Computed values

We ran r²SCAN on amorphous Nb45Ti31Al24 oxide (remark: a learned potential made the glass) and found that its DC dielectric constant is 19.7. When amorphous In80Zr12Hf8 oxide is calculated with r²SCAN (remark: a learned potential made the glass), the DC dielectric constant is 18.6. When silicon aluminum barium oxide glass (Al/(Si+Al+Ba) = 0.26, Ba/(Si+Al+Ba) = 0.25) is calculated with r²SCAN (remark: a learned potential made the glass), the DC dielectric constant is 8.01. We ran r²SCAN on amorphous Ti79Hf21 oxide (remark: a learned potential made the glass) and found that its DC dielectric constant is 27.6. We ran r²SCAN on Se-Te-As-S glass (35 at.% Te, 19 at.% As and 5 at.% S, balance Se) (remark: a learned potential made the glass) and found that its DC dielectric constant is 19.0. We ran r²SCAN on amorphous Sn45In19Si18W18 oxide (remark: a learned potential made the glass) and found that its DC dielectric constant is 11.8. We ran r²SCAN on zirconium aluminum oxide glass (Al/(Zr+Al) = 0.33) (remark: a learned potential made the glass) and found that its DC dielectric constant is 18.3. We ran r²SCAN on amorphous Si53Mg47 oxynitride with 41% N (remark: a learned potential made the glass) and found that its DC dielectric constant is 8.77. We ran r²SCAN on silicon magnesium oxide glass (Mg/(Si+Mg) = 0.47) (remark: a learned potential made the glass) and found that its DC dielectric constant is 6.39. We ran r²SCAN on IGO glass (In:Ga = 71:29) (remark: a learned potential made the glass) and found that its DC dielectric constant is 14.0. We ran r²SCAN on zirconium lanthanum titanium oxide glass (La/(Zr+La+Ti) = 0.25, Ti/(Zr+La+Ti) = 0.17) (remark: a learned potential made the glass) and found that its DC dielectric constant is 24.7. When a-Hf0.62La0.22Zr0.16O0.849N0.694 is calculated with r²SCAN (remark: a learned potential made the glass), the DC dielectric constant is 24.0. When hafnium zirconium aluminum oxide glass (Zr/(Hf+Zr+Al) = 0.35, Al/(Hf+Zr+Al) = 0.29) is calculated with r²SCAN (remark: a learned potential made the glass), the DC dielectric constant is 17.2. When Si₀.₄₂₃N₀.₅₇₇:H glass (29 at.% H, mass density 2.183 g cm⁻³) is calculated with r²SCAN (remark: a learned potential made the glass), the DC dielectric constant is 6.03. When amorphous Ge16Se73Te11 is calculated with r²SCAN (remark: a learned potential made the glass), the DC dielectric constant is 9.79. We ran r²SCAN on amorphous Zn46Si30Ga24 oxide (remark: a learned potential made the glass) and found that its DC dielectric constant is 9.05.